Simulation summary

Calculations on bond cleavage in SiI3CH3* yielding CH3* and SiI3* on a hexagonal MoSi2(10-11) surface terminated by Si atoms with RPBE//rev-vdW-DF2 yield an ETS − E(gas-phase reactant) of 1.85 eV.

Calculations on MoO2Br2* dissociation to MoOBr2* + O* on Al/Mo(321) with 5.4 Al atoms/nm² (1.11 nm² cell) with r2SCAN+rVV10//rev-vdW-DF2 (remark: the same calculation in rev-vdW-DF2 missed its lab check on clean surfaces' barriers) yield an ETS − E(gas-phase reactant) of -5.42 eV and a difference in gas-referenced transition-state energy between the covered and clean surfaces (covered − clean) of 1.54 eV.

Calculations on the reaction Ru(CH2CHCHCH2)(PhEt)* → Ru(CH2CHCHCH2)* + PhEt* on Ru(0001) precovered with 10.1 H per nm² (1.59 nm² cell, PhEt: ethylbenzene) with RPBE//rev-vdW-DF2 (remark: the search may have missed a lower arrangement of the layer) yield an ETS − E(gas-phase reactant) of 0.09 eV.

Calculations on N2H4* dissociation to NH2NH* + H* on PF3/Ir(111) with 2.9 PF3 species/nm² (1.03 nm² cell) with r2SCAN+rVV10//rev-vdW-DF2 (remark: the same calculation in rev-vdW-DF2 missed its lab check on clean surfaces' barriers; any barrier to entering the layer is left out) yield an ETS − E(gas-phase reactant) of -1.17 eV.

With r2SCAN+rVV10//rev-vdW-DF2, we obtain for the reaction Ru(chd)(CO)3* → Ru(chd)(CO)2* + CO* on Al-terminated RuAl(100) precovered with 1.2 chd per nm² (1.61 nm² cell, chd: 1,3-cyclohexadiene) (remark: the same calculation in rev-vdW-DF2 missed its lab check on clean surfaces' barriers; the saddle has no imaginary mode on a rigid slab; any barrier to entering the layer is left out; DFT didn't follow the whole path) an ETS − E(gas-phase reactant) of -0.45 eV.

With r2SCAN+rVV10//rev-vdW-DF2, we obtain for H loss from adsorbed HCOOH to give COOH* and H* on Rh(111) after preadsorption of 1.9 C5H5 per nm² (1.57 nm² cell) (remark: the same calculation in rev-vdW-DF2 missed its lab check on clean surfaces' barriers; any barrier to entering the layer is left out; the slab's lower magnetic state isn't used) an ETS − E(gas-phase reactant) of -0.50 eV.

With optB88-vdW//rev-vdW-DF2, we obtain for the reaction Ni(EtCp)2* → Ni(EtCp)* + (EtCp)* on Ni/Si-terminated NiSi(111) precovered with 5.2 Cl per nm² (1.54 nm² cell) (remark: the same calculation in rev-vdW-DF2 missed its lab check on clean surfaces' barriers; the layer rearranges into a higher form than its reference, and a lower one may exist; the search may have missed a lower arrangement of the layer; a lower path may have been missed; any barrier to entering the layer is left out; DFT didn't follow the whole path; the saddle is mainly another motion than the bond's breaking) an ETS − E(gas-phase reactant) of -0.44 eV.

With rev-vdW-DF2, we obtain for the reaction Ti(CH3)2Cp2* → Ti(CH3)2(Cp)* + (Cp)* on Si-terminated C54-TiSi2(111) precovered with 8.8 Si per nm² (1.82 nm² cell) (remark: this method missed its lab check on clean surfaces' barriers; the search may have missed a lower arrangement of the layer) an ETS − E(gas-phase reactant) of 0.61 eV.